Simulation summary

non-crystalline Ge₃₈As₃₂S₃₀
functional: r2SCAN+rVV10
remark: a learned potential made the glass; this method failed its lab check; its conductivities tend to be low
Allen-Feldman thermal conductivity (600 K): 0.241 W/(m K)

amorphous Si59Zr22Al19 oxynitride with 59% N
functional: r2SCAN+rVV10
remark: a learned potential made the glass
density: 3.660 g/cm³
Young's modulus: 173.884 GPa
mean coordination of the cations: 4.488
mean bond length: 1.871 Å
formation energy: -1.976 eV/atom